{"formula": "hydroxylated m-HfO2(-111) termination (per nm²: 2.3 terminal OH, 2.3 μ-OH, 2.3 H2O)", "case": "Sn atom (in C6H18N3Sn; bonded to 3 N, and to 3 O of the surface) of the adsorbed product of the step O-H* + Sn(NMe2)4 → O-Sn(NMe2)3* + HNMe2, at a coverage of 0.76/nm²", "xc": "r²SCAN on r²SCAN+rVV10 geometries", "remark": "the product may have lower forms", "Bader charge of Sn (ground state) [e]": 2.31, "Bader charge of Sn (with the core hole, counting its charge) [e]": 2.53, "adsorbate's gain of Bader electrons with the core hole (which overstates the charge transfer)": 0.31}
{"formula": "amorphous Hf41Si11N48 with one Hf atom replaced by Sn", "case": "unweighted average over sites", "xc": "DFT-r2SCAN", "remark": "a learned potential made the glass", "Bader charge of Sn [e]": 1.10, "Bader volume of Sn [Å³]": 17.6, "magnetic moment of Sn [μB]": 0, "distance from Sn to its nearest atom [Å]": 2.16}
{"formula": "distorted, bare (100) slab of cubic TaN", "case": "Sn atom (bonded to 4 N, and to N of the surface) of intact adsorbed Sn(NMe2)4, at a coverage of 0.65/nm²", "xc": "r²SCAN on r²SCAN+rVV10 geometries", "remark": "the thin slab distorts; the surface is metastable, as it has a lower form; at best metastable, as a reacted form is lower", "Bader charge of Sn (ground state) [e]": 2.02, "Bader charge of Sn (with the core hole, counting its charge) [e]": 2.03, "adsorbate's gain of Bader electrons with the core hole (which overstates the charge transfer)": 0.93}